Calculated properties

1. gaseous Zn(OtBu)2, name: bis(tert-butoxo)zinc: G0W0@ωB97X-D3(BJ)//ωB97X-D3(BJ) (remark: not checked against measurements) binding energy of occupied level 14 (counted from the highest, with levels of like energy grouped) 17.0 eV, binding energy of occupied level 15 (counted from the highest, with levels of like energy grouped) 17.3 eV, binding energy of occupied level 16 (counted from the highest, with levels of like energy grouped) 17.4 eV, binding energy of occupied level 17 (counted from the highest, with levels of like energy grouped) 17.4 eV, binding energy of occupied level 18 (counted from the highest, with levels of like energy grouped) 18.2 eV, binding energy of occupied level 19 (counted from the highest, with levels of like energy grouped) 18.8 eV
2. free-standing fluorite (Fm-3m) CeO2(111) slab with 5 cation layers, εxx = εyy = +2%, clean slab: r2SCAN+rVV10 (remark: this method missed its lab check) change from the bulk in the spacing between cation layers 1 and 2 (counted from the surface, mean of both faces) -0.7 %, change from the bulk in the spacing between cation layers 2 and 3 (counted from the surface, mean of both faces) 0.1 %
3. amorphous Ga2O3, H atom (neighbours Ga at 1.54 Å (which has 3 O); nearest O at 2.86 and 2.87 Å) at an O vacancy holding one H (charge 0; as H on metal; the missing O was bonded to 3 Ga; nearest metals Ga at 1.6 Å, Ga at 1.8 Å, Ga at 2.3 Å, Ga at 3.3 Å and Ga at 3.7 Å): HSE06 on r2SCAN geometries (remark: a learned potential made the glass; this form is never the stable one in HSE06) net s spin on the atom (in its PAW sphere) 0.023 electrons
4. Zn(OH)(H2O)2–OIn(OH)2(H2O) in an aqueous environment, prior to attack on the bond marked by the dash: B3LYP-D4/C-PCM Zn-O distance (bond to the leaving group) 1.995 Å
5. reaction TiI4* + Si* → TiI3* + SiI* on Si/Ti-terminated C54-TiSi2(131) (axes a < b < c): rev-vdW-DF2 (remark: a lower path, on which other bonds change too, may exist) Ti-I distance in the transition state (breaking bond) 5.41 Å, magnitude of the transition state's imaginary frequency (rigid slab) 21 cm-1, net Bader charge on the adsorbate in the transition state -0.82 e
6. Ca-doped InAs (F-43m, 2.8×10²⁰ cm⁻³, 1.56% of In sites substituted), without spin-orbit coupling, r2SCAN+rVV10 cell size and shape kept as before doping, periodically spaced neutral dopants: r2SCAN (remark: not checked against measurements) shift of the valence band edge on doping (aligned at the host's cores) 0.013 eV, spectral weight kept by the valence band edge 97 %, share of the valence band edge on Ca 1.1 %, shift of the conduction band edge on doping (aligned at the host's cores) 0.063 eV, spectral weight kept by the conduction band edge 95 %, share of the conduction band edge on Ca 0.1 %
7. near-interface V_O–F defect in the a-Al2O3/β-Ga2O3(-201) stack, 1.0 Å into the a-Al2O3 from interface 2: r2SCAN (remark: one site in one model; a lower structure may be missing; not checked against measurements) binding energy (positive if bound) relative to interstitial F 5.2 Å into the amorphous Al2O3 (Fermi level at the VBM of β-Ga2O3) 2.87 eV, binding energy (positive if bound) relative to interstitial F 5.2 Å into the amorphous Al2O3 (Fermi level at mid-gap of β-Ga2O3) 2.87 eV, binding energy (positive if bound) relative to interstitial F 5.2 Å into the amorphous Al2O3 (Fermi level at the CBM of β-Ga2O3) 2.87 eV
8. the reaction Al(CH3CH(CH2)CH3)Cl2* → AlCl2* + CH3CH(CH2)CH3* on Al/Ru-terminated RuAl(110): harmonic transition-state theory on r2SCAN+rVV10//rev-vdW-DF2 (remark: the same calculation in rev-vdW-DF2 missed its lab check on barriers; the slab's lower magnetic state isn't used) log10 of the forward rate constant in s⁻¹ (200 °C) 7.1, log10 of the forward rate constant in s⁻¹ (300 °C) 8.1, log10 of the forward rate constant in s⁻¹ (400 °C) 8.8, log10 of the backward rate constant in s⁻¹ (300 °C, per site at unit coverages) 7.6, log10 of the reaction probability per collision from the gas (300 °C) 0.0